DFT results

At the r2SCAN level, Ca4Sb2S [I-42d] (remark: signs depend on the cell's orientation) shows a second-harmonic coefficient (d14) of -3.29 pm/V.
According to r2SCAN, GaYBa$_2$S$_5$ [#36] (remark: signs depend on the cell's orientation) has a second-harmonic coefficient (d31) of -5.93 pm/V, a second-harmonic coefficient (d32) of 4.84 pm/V and a second-harmonic coefficient (d33) of 3.59 pm/V.